Calculated properties

At the r2SCAN+rVV10 level, Na<sub>4</sub>In<sub>2</sub>H (Cmmm) shows a width of the hyperbolic range of photon energy of 0.37 eV, a chroma C* of 10, a lightness L* of 67, a redness a* of 1, a yellowness b* of -10 and a least plasma energy over polarisations of 0.90 eV.
According to r2SCAN+rVV10, Lu<sub>5</sub>PtTe<sub>4</sub> (C2/m) has a width of the hyperbolic range of photon energy of 0.05 eV, a chroma C* of 6, a lightness L* of 63, a redness a* of 5, a yellowness b* of 3 and a least plasma energy over polarisations of 1.58 eV.
At the r²SCAN level, ZrIn3SiTe (P4/nmm) shows a width of the hyperbolic range of photon energy of 0.00 eV, a chroma C* of 6, a lightness L* of 88, a redness a* of -1, a yellowness b* of 6 and a least plasma energy over polarisations of 2.16 eV.
According to r²SCAN, YIr<sub>3</sub>B (Pm-3m) has a width of the hyperbolic range of photon energy of 0.00 eV, a chroma C* of 7, a lightness L* of 74, a redness a* of -3, a yellowness b* of -6 and a least plasma energy over polarisations of 4.04 eV.
According to r²SCAN, PtZnSi (Pnma) has a width of the hyperbolic range of photon energy of 0.00 eV, a chroma C* of 33, a lightness L* of 90, a redness a* of -6, a yellowness b* of 32 and a least plasma energy over polarisations of 6.91 eV.
At the r2SCAN+rVV10 level, CoSeI (Pmmn) shows a width of the hyperbolic range of photon energy of 0.10 eV, a chroma C* of 5, a lightness L* of 68, a redness a* of 2, a yellowness b* of 5 and a least plasma energy over polarisations of 0.74 eV.
According to r²SCAN, B2 ZrRu (Pm-3m) has a width of the hyperbolic range of photon energy of 0.00 eV, a chroma C* of 3, a lightness L* of 76, a redness a* of 2, a yellowness b* of 2 and a least plasma energy over polarisations of 4.79 eV.
According to r²SCAN, Na3RhSi (P-6m2) has a width of the hyperbolic range of photon energy of 0.00 eV, a chroma C* of 11, a lightness L* of 80, a redness a* of 9, a yellowness b* of -5 and a least plasma energy over polarisations of 2.92 eV.
At the r²SCAN level, Pd2Sb (Fm-3m) shows a width of the hyperbolic range of photon energy of 0.00 eV, a chroma C* of 26, a lightness L* of 77, a redness a* of 9, a yellowness b* of 24 and a least plasma energy over polarisations of 7.18 eV.
At the r2SCAN+rVV10 level, Ca<sub>3</sub>Au<sub>2</sub>Zn<sub>2</sub>P<sub>4</sub> (P-3m1) shows a width of the hyperbolic range of photon energy of 0.00 eV, a chroma C* of 4, a lightness L* of 71, a redness a* of -4, a yellowness b* of 0.00 and a share of sunlight that a flat surface absorbs of 64 %.
At the r²SCAN level, Na<sub>2</sub>Li<sub>3</sub>Hg<sub>3</sub> (P6<sub>3</sub>/mcm) shows a width of the hyperbolic range of photon energy of 0.00 eV, a chroma C* of 2, a lightness L* of 92, a redness a* of -1, a yellowness b* of 2 and a least plasma energy over polarisations of 4.31 eV.
At the r2SCAN+rVV10 level, SrMg<sub>2</sub>Cd<sub>2</sub> (I4/mmm) shows a width of the hyperbolic range of photon energy of 0.00 eV, a chroma C* of 11, a lightness L* of 86, a redness a* of -3, a yellowness b* of 11 and a least plasma energy over polarisations of 6.26 eV.
According to r²SCAN, In<sub>4</sub>SiP (P-3m1) has a width of the hyperbolic range of photon energy of 0.13 eV, a chroma C* of 3, a lightness L* of 92, a redness a* of 1, a yellowness b* of 2 and a least plasma energy over polarisations of 1.97 eV.
At the r²SCAN level, CaNi<sub>2</sub>Si<sub>2</sub> (I4/mmm) shows a width of the hyperbolic range of photon energy of 0.00 eV, a lightness L* of 72, a least plasma energy over polarisations of 5.46 eV and a plasmonic quality −ε1/ε2 at 633 nm of 0.35.
According to r²SCAN, Mg<sub>3</sub>Ag<sub>2</sub>Sn<sub>3</sub> (Imm2) has a width of the hyperbolic range of photon energy of 0.00 eV, a chroma C* of 33, a lightness L* of 67, a redness a* of 24, a yellowness b* of -22 and a least plasma energy over polarisations of 5.42 eV.
At the r²SCAN level, Nb<sub>2</sub>Sb<sub>2</sub>S<sub>4</sub>F (R-3m) shows a width of the hyperbolic range of photon energy of 0.21 eV, a chroma C* of 3, a lightness L* of 69, a redness a* of 2, a yellowness b* of 1 and a least plasma energy over polarisations of 0.59 eV.
According to r²SCAN, Li2SrHg (Fm-3m) has a width of the hyperbolic range of photon energy of 0.00 eV, a chroma C* of 20, a lightness L* of 75, a redness a* of 4, a yellowness b* of 20 and a least plasma energy over polarisations of 4.31 eV.
According to r²SCAN, ScNiSi (Pnma) has a width of the hyperbolic range of photon energy of 0.00 eV, a chroma C* of 5, a lightness L* of 74, a redness a* of 3, a yellowness b* of 4 and a least plasma energy over polarisations of 2.42 eV.
According to r²SCAN, CaSiB (P-6m2) has a width of the hyperbolic range of photon energy of 0.09 eV, a chroma C* of 6, a lightness L* of 56, a redness a* of 3, a yellowness b* of -5 and a least plasma energy over polarisations of 4.16 eV.
According to r²SCAN, BaMgGe<sub>4</sub> (P6/mmm) has a width of the hyperbolic range of photon energy of 0.15 eV, a chroma C* of 1, a lightness L* of 82, a redness a* of -1, a yellowness b* of 0.00 and a least plasma energy over polarisations of 3.54 eV.
According to r2SCAN+rVV10, LuSe<sub>3</sub> (P4/nmm) has a width of the hyperbolic range of photon energy of 2.52 eV, a chroma C* of 18, a lightness L* of 85, a redness a* of -6, a yellowness b* of 16 and a least plasma energy over polarisations of 0.27 eV.
At the r2SCAN+rVV10 level, Heusler LuNi<sub>2</sub>Sn shows a width of the hyperbolic range of photon energy of 0.00 eV, a chroma C* of 14, a lightness L* of 76, a redness a* of 5, a yellowness b* of 12 and a least plasma energy over polarisations of 4.07 eV.
According to r²SCAN, Li<sub>2</sub>PtSi (P4/nmm) has a width of the hyperbolic range of photon energy of 0.09 eV, a chroma C* of 23, a lightness L* of 75, a redness a* of -2, a yellowness b* of 23 and a least plasma energy over polarisations of 3.47 eV.
According to r²SCAN, PtGe<sub>2</sub> (Pnnm) has a width of the hyperbolic range of photon energy of 0.12 eV, a chroma C* of 6, a lightness L* of 72, a redness a* of 0.00, a yellowness b* of -6 and a least plasma energy over polarisations of 3.83 eV.
According to r2SCAN+D4, HfGeTe (P4/nmm) has a width of the hyperbolic range of photon energy of 0.41 eV, a chroma C* of 3, a lightness L* of 73, a redness a* of 0.00, a yellowness b* of -3 and a least plasma energy over polarisations of 1.22 eV.
At the r²SCAN level, PbSbTe<sub>2</sub> (R-3m) shows a width of the hyperbolic range of photon energy of 0.15 eV, a chroma C* of 1, a lightness L* of 90, a redness a* of 0.00, a yellowness b* of -1 and a least plasma energy over polarisations of 5.03 eV.
According to r2SCAN+rVV10, PdTe<sub>3</sub>Se<sub>2</sub> (P-3m1) has a width of the hyperbolic range of photon energy of 0.00 eV, a chroma C* of 5, a lightness L* of 90, a redness a* of 2, a yellowness b* of 4 and a least plasma energy over polarisations of 4.79 eV.
According to r²SCAN, Sc<sub>2</sub>Au<sub>2</sub>Sn (P4/mbm) has a width of the hyperbolic range of photon energy of 0.07 eV, a chroma C* of 1, a lightness L* of 81, a redness a* of 0.00, a yellowness b* of 1 and a least plasma energy over polarisations of 2.73 eV.
At the r²SCAN level, Cu<sub>2</sub>Al<sub>3</sub> (P-3m1) shows a width of the hyperbolic range of photon energy of 0.00 eV, a chroma C* of 2, a lightness L* of 81, a redness a* of 1, a yellowness b* of -2 and a least plasma energy over polarisations of 5.80 eV.
According to r2SCAN+rVV10, Sr<sub>3</sub>Pd<sub>2</sub>O<sub>5</sub> (Immm) has a width of the hyperbolic range of photon energy of 0.17 eV, a chroma C* of 8, a lightness L* of 58, a redness a* of -6, a yellowness b* of 5 and a share of sunlight that a flat surface absorbs of 78 %.
According to r2SCAN+rVV10, SrAs (P63/mmc) has a width of the hyperbolic range of photon energy of 1.65 eV, a chroma C* of 5, a lightness L* of 69, a redness a* of -2, a yellowness b* of -5 and a least plasma energy over polarisations of 0.71 eV.
According to r2SCAN+rVV10, Ba<sub>7</sub>In<sub>2</sub>SbN<sub>2</sub> (Cmmm) has a width of the hyperbolic range of photon energy of 0.00 eV, a chroma C* of 2, a lightness L* of 72, a redness a* of -2, a yellowness b* of 1 and a least plasma energy over polarisations of 0.49 eV.